Computed values

Compound	Symmetry	Functional	Remark	In2AsSb–Al2AsSb mixing energy (P-4m2 endmembers as reference) [meV atom⁻¹]
orthorhombic InAlAsSb	Pmm2	DFT-HSE06	doubtful: it includes the strain energy of another functional's geometry	10.36
orthorhombic In3AlAs2Sb2	Fmm2	DFT-PBEsol	-	2.630